DFT results

CCSD(T)//ωB97X-D3(BJ) gives the gas-phase dissociative ionization e⁻ + MoFCl2 → MoFCl + Cl⁺ + 2 e⁻ (remark: not checked against measurements) a thermochemical threshold energy at 0 K of 16.93 eV. r2SCAN-D4//ωB97X-D3(BJ) predicts that the gas-phase dissociative electron attachment e⁻ + OsF → Os⁻ + F (remark: not checked against measurements; includes a large, rough spin-orbit shift) has a thermochemical threshold energy at 0 K of 3.65 eV. CCSD(T)//ωB97X-D3(BJ) predicts that O⁺ fragment ion production via e⁻ + MnOBr2 → MnBr2 + O⁺ + 2e⁻ in the gas phase (remark: not checked against measurements; a large triples correction; spin-contaminated) has a thermochemical threshold energy at 0 K of 15.90 eV. r2SCAN-D4//ωB97X-D3(BJ) gives the gas-phase dissociative ionization e⁻ + C2F5Cl → CF3CFCl⁺ + F + 2 e⁻ (parent molecule: chloropentafluoroethane) a thermochemical threshold energy at 0 K of 13.80 eV. r2SCAN-D4//ωB97X-D3(BJ) predicts that the gas-phase ion-pair formation e⁻ + Ti(NMe2)3 → Ti(NMe2)2⁺ + NMe2⁻ + e⁻ (remark: not checked against measurements) has a thermochemical threshold energy at 0 K of 8.78 eV. r2SCAN-D4//ωB97X-D3(BJ) predicts that the gas-phase electron-impact dissociative ionization e + CH3CHF2 → CHF2⁺ + CH3 + 2e (parent molecule: 1,1-difluoroethane) has a thermochemical threshold energy at 0 K of 12.59 eV. B2GP-PLYP-D3(BJ)//ωB97X-D3(BJ) predicts that OH⁻ formation from gaseous NbO2(OH) by electron-induced ion-pair dissociation, leaving NbO2⁺ (remark: not checked against measurements) has a thermochemical threshold energy at 0 K of 10.88 eV. PBE0-D3(BJ)//ωB97X-D3(BJ) gives the dissociative (e,2e) ionization of gas-phase HfCl2(NH2)2 to NH2⁺ and neutral HfCl2(NH2) (remark: not checked against measurements) a thermochemical threshold energy at 0 K of 15.59 eV. PBE0-D3(BJ)//ωB97X-D3(BJ) predicts that the gas-phase dissociative electron attachment e⁻ + GaH(NEtMe) → Ga(NEtMe) + H⁻ (remark: not checked against measurements) has a thermochemical threshold energy at 0 K of 0.71 eV. r2SCAN-D4//ωB97X-D3(BJ) predicts that the dipolar dissociation (DD) channel e⁻ + GeH2(C2H4) → H⁻ + [GeH(C2H4)]⁺ + e⁻ (gas phase) (remark: not checked against measurements) has a thermochemical threshold energy at 0 K of 9.23 eV. r2SCAN-D4//ωB97X-D3(BJ) gives the dissociative (e,2e) ionization of gas-phase RuCl3(NH2) to NH2⁺ and neutral RuCl3 (remark: not checked against measurements) a thermochemical threshold energy at 0 K of 13.47 eV. r2SCAN-D4//ωB97X-D3(BJ) gives the WH2Cl2 + Cl⁻ channel of DEA to gaseous WH2Cl3 (remark: not checked against measurements; a structure keeps a stray imaginary mode) a thermochemical threshold energy at 0 K of 0.12 eV. CCSD(T)//ωB97X-D3(BJ) gives the gas-phase dissociative electron attachment e⁻ + ReO3 → ReO2⁻ + O (remark: not checked against measurements; some of this molecule's thresholds have a large triples correction) a thermochemical threshold energy at 0 K of 4.05 eV. r2SCAN-D4//ωB97X-D3(BJ) gives the gas-phase ion-pair formation e⁻ + SiHMe(OEt)2 → SiHMe(OEt)⁺ + OEt⁻ + e⁻ (remark: not checked against measurements) a thermochemical threshold energy at 0 K of 9.69 eV. PBE0-D3(BJ)//ωB97X-D3(BJ) gives the CFClBr + F⁻ channel of DEA to gaseous CF2ClBr (remark: not checked against measurements) a thermochemical threshold energy at 0 K of 1.49 eV. PBE0-D3(BJ)//ωB97X-D3(BJ) gives the gas-phase EI fragmentation Zn(SiCl3)Cl + e⁻ → [Zn(SiCl3)]⁺ + Cl + 2e⁻ (remark: not checked against measurements) a thermochemical threshold energy at 0 K of 11.68 eV.